{"compound": "ordered In0.5Ga0.5P0.5Sb0.5", "space_group": "Pmm2", "system": "(100) slab, film thickness 14.7 Å", "method": "SOGGA", "calculated direct gap E_g,dir [eV]": 0.256}
{"compound": "BiInPt2Hf2", "space_group": "I-42d", "system": "neutral vacancy on the hafnium sublattice (V(Hf)), 24-atom supercell", "method": "r2SCAN", "average displacement of first-nearest-neighbor atoms away from the defect site [Å]": -0.014, "maximum host-atom displacement [Å]": 0.277}
{"compound": "AlFe2Cr", "space_group": "P4/mmm", "method": "MS-B86bl", "remark": "doubtful: the cells may be in different spin or electronic states, so their differences needn't come from the stated change", "density of states within about 0.4 eV of the Fermi energy [states/eV per atom]": 0.722, "spin polarisation of the electronic states near the Fermi level [%]": 61.06, "maximum site-projected spin moment [μ_B]": 1.102}
{"compound": "Sn5GeSe6", "space_group": "C2/m", "system": "neutral tin-on-selenium antisite (Sn(Se)) (site 1 of 2), 36-atom cell, μ_i = μ_i(pure element)", "method": "LDA", "remark": "doubtful: it includes the strain energy of another functional's geometry", "E_form [eV]": 1.46}
{"compound": "GaPdSc", "space_group": "P-62m", "system": "(10-10) slab, film thickness 6.3 Å", "method": "r2SCAN", "surface energy [J/m^2]": 1.73}
{"compound": "ferroelectric LiNbO3", "space_group": "R3c", "system": "Se substituting for Li, 1 in 8", "method": "PET-OMat-S (machine-learned potential)", "substitutional energy [eV]": 5.92}
{"compound": "RhCr", "space_group": "P4/mmm", "method": "HSE03", "density of states within about 0.4 eV of the Fermi energy [states/eV per atom]": 0.613}
{"compound": "CuAg2Mg", "system": "thin (100)-oriented layer, approximately 10 Å in thickness, {110}-oriented in the parent tetragonal frame, palladium in place of the outermost silver", "method": "vdW-DF", "remark": "doubtful", "density of states within about 0.2 eV of the Fermi energy [states/eV per atom]": 0.277}
{"compound": "LuSeO3F", "space_group": "P21/m", "method": "HISS", "calculated VBM–CBM gap [eV]": 6.21}
{"compound": "ZnYMgCa", "space_group": "P4mm", "system": "(110) slab, film thickness 10.1 Å", "method": "PBEsol", "density of states within about 0.2 eV of the Fermi energy [states/eV per atom]": 0.855}
{"compound": "LaPdSi", "space_group": "I41md", "method": "PET-OMAD-S (machine-learned potential)", "V/N [Å3/atom]": 21.6}
{"compound": "Zn4Cd3Se7", "space_group": "R3", "system": "neutral vacancy on the selenium sublattice (V(Se)) (next to 1 Cd and 3 Zn), 28-atom cell, μ_i = μ_i(pure element)", "method": "MACE-MPA-0+D3(BJ) (machine-learned potential)", "E_form [eV]": 3.31}